First-principles data

[RPBE//r2SCAN+rVV10] clean (10-10) surface of GaN, neutral Ge atom on Ga's site, 1.32 nm² supercell (remark: r2SCAN+rVV10 missed its lab check; the reference has a trapped carrier, so it depends on that one's depth): surface segregation energy referenced to layer 6, negative if favored = -0.97 eV, segregation energy from the sixth atomic layer to the second atomic layer, negative if favourable = -0.87 eV, ΔE_seg from layer 6 to layer 3, negative when the atom prefers layer 3 = -0.21 eV, E_seg, 6th → 4th layer (negative if favorable) = -0.29 eV
[RPBE//r2SCAN+rVV10] clean (10-10) surface of GaN strained in-plane by −3.0%, neutral In atom on Ga's site, 1.24 nm² supercell (remark: r2SCAN+rVV10 missed its lab check): surface segregation energy referenced to layer 6, negative if favored = -0.52 eV, segregation energy from the sixth atomic layer to the second atomic layer, negative if favourable = -0.03 eV, ΔE_seg from layer 6 to layer 3, negative when the atom prefers layer 3 = -0.12 eV, E_seg, 6th → 4th layer (negative if favorable) = -0.01 eV
[ωB97M-V//r2SCAN+rVV10] bare InP (001) slab with a mixed-dimer 2×4 reconstruction, neutral Ga atom on In's site, 2.77 nm² supercell (remark: r2SCAN+rVV10 missed its lab check): surface segregation energy referenced to layer 6, negative if favored = 0.31 eV, segregation energy from the sixth atomic layer to the second atomic layer (a fourfold site next to one cation) (negative if favourable) = 0.16 eV, segregation energy from the sixth atomic layer to the second atomic layer (a fourfold site next to two cations) (negative if favourable) = 0.26 eV, segregation energy from the sixth atomic layer to the second atomic layer (a threefold site next to one cation) (negative if favourable) = 0.18 eV, E_seg, 6th → 4th layer (negative if favorable) = -0.08 eV
[HSE06-D3(BJ)//r2SCAN+rVV10] clean (10-10) surface of GaN strained in-plane by −3.0%, neutral Al atom on Ga's site, 1.24 nm² supercell (remark: r2SCAN+rVV10 missed its lab check): surface segregation energy referenced to layer 6, negative if favored = 0.39 eV, segregation energy from the sixth atomic layer to the second atomic layer, negative if favourable = -0.07 eV, ΔE_seg from layer 6 to layer 3, negative when the atom prefers layer 3 = 0.02 eV, E_seg, 6th → 4th layer (negative if favorable) = 0.00 eV
[HSE06-D3(BJ)//r2SCAN+rVV10] H-passivated Si(110), neutral C atom on Si's site, 1.25 nm² supercell (remark: r2SCAN+rVV10 missed its lab check): surface segregation energy referenced to layer 6, negative if favored = -1.38 eV, segregation energy from the sixth atomic layer to the second atomic layer, negative if favourable = -0.50 eV, ΔE_seg from layer 6 to layer 3, negative when the atom prefers layer 3 = -0.11 eV, E_seg, 6th → 4th layer (negative if favorable) = -0.04 eV